Simulation summary

Ba4O6Zr (R-3c) by HSE06 hybrid DFT => calculated Eg (direct) 4.58 eV, calculated band gap with SOC 4.57 eV
ordered FeSe1.5S0.5 (P21) by HSE06 hybrid DFT => calculated Eg (direct) 1.57 eV
Cs2TiO3 (Cmce) by HSE06 hybrid DFT => calculated Eg (direct) 5.61 eV, calculated band gap with SOC 5.60 eV
Cu3Ag3Sn4Ge6P12 (R3m) by HSE06 hybrid DFT => calculated Eg (direct) 0.58 eV, mass per unit volume 5.33 g/cm^3, formation energy with respect to competing phases 41 meV atom⁻¹
Ru4Sn2TaY (P4/mmm) by HSE06 hybrid DFT => calculated Eg (direct) 0.45 eV
AsF3Pb3 (P3m1) by HSE06 hybrid DFT => calculated Eg (direct) 1.09 eV
Ag3Ge2Ir5Sn6Ta2Zr6 (I-43m) by HSEsol => calculated Eg (direct) 1.18 eV, mass per unit volume 10.42 g/cm^3
O6Pt2Ti (P21212) by r2SCAN+U => calculated Eg (direct) 1.05 eV
O8Si2Sr3Zn (C2/c) by HSE06 hybrid DFT => calculated Eg (direct) 6.14 eV
Ga9Sb13 (Amm2) by HSE06 hybrid DFT => calculated Eg (direct) 1.24 eV
CsRbCdSiSe4 (I222) by HSE06 hybrid DFT => calculated Eg (direct) 3.32 eV
Cs2Te2Zn (Ibam) by HSE06 hybrid DFT => calculated Eg (direct) 2.96 eV, calculated band gap with SOC 2.68 eV, mass per unit volume 4.45 g/cm^3, formation energy with respect to competing phases -52 meV atom⁻¹
F6GaNOZn (P3) by HSE06+D3 => calculated Eg (direct) 5.08 eV, mass per unit volume 3.40 g/cm^3, formation energy with respect to competing phases 11 meV atom⁻¹
NO3WY (P41) by r2SCAN meta-GGA => calculated Eg (direct) 3.46 eV
Cs2GaLuO4 (P1) by r2SCANh => calculated Eg (direct) 3.69 eV, mass per unit volume 5.55 g/cm^3, formation energy with respect to competing phases 39 meV atom⁻¹
ZnSn2O5 (Cmcm) by HSE06 hybrid DFT => calculated Eg (direct) 3.04 eV, mass per unit volume 6.10 g/cm^3, formation energy with respect to competing phases 72 meV atom⁻¹